Simulation summary

[rev-vdW-DF2//r2SCAN+rVV10] amorphous Si₃N₄, surface groups: 4.3 NH₂/nm² + 4.3 NH/nm², reaction MeSO3H → O3SMe* + H* (by O-H scission, opening one of the surface's Si-N bonds; MeSO3H = methanesulfonic acid), 1.16 nm² cell (remark: r2SCAN+rVV10 missed its lab check on barriers; a higher saddle may lie on the way; its edge-sharing tetrahedra may be unusually reactive; one patch of a glass that a learned potential made; the slab has a lower form): transition-state energy referenced to the reactants at infinite separation = -1.11 eV, maximum barrier from a local minimum on the reaction path = 0.38 eV